r²SCAN run on Ga at the Σ9 (221)[1-10] symmetric tilt grain boundary in fcc Cu, one solute atom per 0.77 nm² (remark: this method missed its lab check) finished: E_seg,min (from a bulk Cu substitutional site, negative if bound) = -0.10 eV